| formula | symmetry | method | result |
|---|---|---|---|
| AlPO4 | P-1 | r2SCAN+U+rVV10 | total magnetic moment per atom 0.00 Bohr magnetons per atom |
| Al2Ru4Si | Pnma, orthorhombic | r²SCAN | bulk elastic modulus 245 GPa |